First-principles data

According to r²SCAN+rVV10, KBaNb2Se6 (P-6m2) has a crystallographic density Dx of 5.23 g cm⁻³, a formation energy ΔEcp relative to the most competing phases of 33 meV atom⁻¹, a cohesion energy of 4.61 eV per atom and a density of states at the Fermi level of 0.16 per eV per atom.
According to r²SCAN+U, Pb₂HfMoO₆ (P-1) has a crystallographic density Dx of 9.63 g cm⁻³ and a formation energy ΔEcp relative to the most competing phases of 31 meV atom⁻¹.
According to PBE+U, PbFe₂F₆ (C2/c) has a crystallographic density Dx of 5.06 g cm⁻³.
According to r²SCAN+rVV10, K₂PdCl₄ (I4/mmm) has a crystallographic density Dx of 2.76 g cm⁻³, a formation energy ΔEcp relative to the most competing phases of 6 meV atom⁻¹ and a cohesion energy of 3.30 eV per atom. As measured, K2PdCl4 (P4/mmm) has a density of 2.67 g/cm³ (298 K).
According to DFT-r2SCAN, Li₂ZnSiO₄ (Cmc2₁) has a crystallographic density Dx of 3.52 g cm⁻³, a formation energy ΔEcp relative to the most competing phases of 14 meV atom⁻¹ and a cohesion energy of 5.07 eV per atom.
At the DFT-PBE level, Li₄Y₂GaSi (Pmma) shows a crystallographic density Dx of 3.02 g cm⁻³, a formation energy ΔEcp relative to the most competing phases of 36 meV atom⁻¹, a cohesion energy of 3.11 eV per atom and a density of states at the Fermi level of 0.55 per eV per atom.
According to DFT-r2SCAN, HfPtSi (F-43m) has a crystallographic density Dx of 11.92 g cm⁻³, a formation energy ΔEcp relative to the most competing phases of 54 meV atom⁻¹ and a cohesion energy of 6.68 eV per atom.
According to DFT-r2SCAN, Ni2GaSi3 (R3m) has a crystallographic density Dx of 5.64 g cm⁻³, a formation energy ΔEcp relative to the most competing phases of -15 meV atom⁻¹, a cohesion energy of 4.74 eV per atom and a density of states at the Fermi level of 0.16 per eV per atom.
According to r²SCAN+U, Sr2FeTiO6 (Fm-3m) has a crystallographic density Dx of 5.31 g cm⁻³, a formation energy ΔEcp relative to the most competing phases of 35 meV atom⁻¹ and a density of states at the Fermi level of 0.13 per eV per atom.
According to r²SCAN+U, CrMoO₄ (P1) has a crystallographic density Dx of 5.54 g cm⁻³ and a density of states at the Fermi level of 0.139 per eV per atom.
At the DFT-PBE level, LiTa₂B₆ (P6/mmm) shows a crystallographic density Dx of 8.98 g cm⁻³, a formation energy ΔEcp relative to the most competing phases of -90 meV atom⁻¹, a cohesion energy of 6.77 eV per atom and a density of states at the Fermi level of 0.20 per eV per atom.
According to DFT-PBE, Ta₂NbNi₃B₃ (Amm2) has a crystallographic density Dx of 11.01 g cm⁻³, a formation energy ΔEcp relative to the most competing phases of 59 meV atom⁻¹, a cohesion energy of 6.81 eV per atom and a density of states at the Fermi level of 0.33 per eV per atom.
According to r²SCAN+rVV10, K₂S₃O₁₀ (C2) has a crystallographic density Dx of 2.33 g cm⁻³, a formation energy ΔEcp relative to the most competing phases of 35 meV atom⁻¹ and a cohesion energy of 4.28 eV per atom.
According to r²SCAN+U, Rb2CoCl6 (Fm-3m) has a crystallographic density Dx of 3.12 g cm⁻³, a formation energy ΔEcp relative to the most competing phases of 106 meV atom⁻¹ and a density of states at the Fermi level of 0.70 per eV per atom.
At the DFT-r2SCAN level, Ca₃V₂O₈ (R-3m) shows a crystallographic density Dx of 3.22 g cm⁻³, a formation energy ΔEcp relative to the most competing phases of 37 meV atom⁻¹ and a cohesion energy of 5.99 eV per atom. As measured, Ca3V2O8 (II, trigonal, R3c) has a density of 3.172 g/cm³.
According to r²SCAN+rVV10, HgBO₂ (P-1) has a crystallographic density Dx of 7.16 g cm⁻³ and a formation energy ΔEcp relative to the most competing phases of 16 meV atom⁻¹.
At the r²SCAN+rVV10 level, CaI₂ (Fd-3m) shows a crystallographic density Dx of 3.98 g cm⁻³, a formation energy ΔEcp relative to the most competing phases of -700 meV atom⁻¹ and a cohesion energy of 3.55 eV per atom. In the lab, CaI2 (P-3m1) shows a density of 3.96 g/cm³ (288 to 298 K) and a cohesive energy of 221.3 kcal/mol.
At the DFT-r2SCAN level, Ti₂CuAlB₅ (Cmcm) shows a crystallographic density Dx of 4.86 g cm⁻³, a formation energy ΔEcp relative to the most competing phases of 35 meV atom⁻¹, a cohesion energy of 6.07 eV per atom and a density of states at the Fermi level of 0.13 per eV per atom.
According to r²SCAN+rVV10, Rb₂AgBiCl₆ (I4/m) has a crystallographic density Dx of 3.96 g cm⁻³, a formation energy ΔEcp relative to the most competing phases of 12 meV atom⁻¹ and a cohesion energy of 3.12 eV per atom.
According to DFT-r2SCAN, YRu₂B₂ (Fddd) has a crystallographic density Dx of 7.28 g cm⁻³, a formation energy ΔEcp relative to the most competing phases of -47 meV atom⁻¹, a cohesion energy of 6.44 eV per atom and a density of states at the Fermi level of 0.26 per eV per atom.
According to DFT-r2SCAN, ThSb₂ (P4/nmm) has a crystallographic density Dx of 8.82 g cm⁻³, a formation energy ΔEcp relative to the most competing phases of -61 meV atom⁻¹, a cohesion energy of 4.60 eV per atom and a density of states at the Fermi level of 0.34 per eV per atom.
According to DFT-r2SCAN, LiLuMgWO₆ (R3) has a crystallographic density Dx of 7.14 g cm⁻³, a formation energy ΔEcp relative to the most competing phases of 43 meV atom⁻¹ and a cohesion energy of 6.14 eV per atom.
At the DFT-r2SCAN level, KBr₃ (P4/mmm) shows a crystallographic density Dx of 2.99 g cm⁻³, a formation energy ΔEcp relative to the most competing phases of 47 meV atom⁻¹ and a cohesion energy of 2.20 eV per atom.
According to DFT-r2SCAN, CsTlBaCl₄ (I4/mmm) has a crystallographic density Dx of 4.52 g cm⁻³, a formation energy ΔEcp relative to the most competing phases of 69 meV atom⁻¹ and a cohesion energy of 3.60 eV per atom.
According to r²SCAN+rVV10, Ti₃N₃IBr₂ (Pmmn) (no spin) has a crystallographic density Dx of 4.54 g cm⁻³ and a cohesion energy of 5.28 eV per atom.
At the r²SCAN+U level, zinc-blende LiF shows a crystallographic density Dx of 2.18 g cm⁻³. Measurements on LiF (Fm-3m) find a density of 2.6 g/cm³ (single crystal, 293 K).
According to DFT-PBE, Na₃WO₄Cl (P4/nmm) has a crystallographic density Dx of 3.75 g cm⁻³, a formation energy ΔEcp relative to the most competing phases of -11 meV atom⁻¹ and a cohesion energy of 4.95 eV per atom.
At the DFT-PBEsol level, MgFeSiO₄ (Imm2) shows a crystallographic density Dx of 4.26 g cm⁻³.
At the DFT-PBE level, Lu₇Ru₂Te₂ (Imm2) shows a crystallographic density Dx of 10.10 g cm⁻³, a formation energy ΔEcp relative to the most competing phases of -30 meV atom⁻¹, a cohesion energy of 5.00 eV per atom and a density of states at the Fermi level of 0.75 per eV per atom.
According to DFT-r2SCAN, shandite Co₃InSnS₂ has a crystallographic density Dx of 7.32 g cm⁻³ and a cohesion energy of 4.01 eV per atom.
According to DFT-r2SCAN, ScTiCo₂ (Fm-3m) has a crystallographic density Dx of 6.10 g cm⁻³, a formation energy ΔEcp relative to the most competing phases of 8 meV atom⁻¹, a cohesion energy of 4.88 eV per atom and a density of states at the Fermi level of 0.36 per eV per atom.
At the r²SCAN+rVV10 level, RbKCrBr4 (P21) shows a crystallographic density Dx of 3.60 g cm⁻³ and a cohesion energy of 3.18 eV per atom.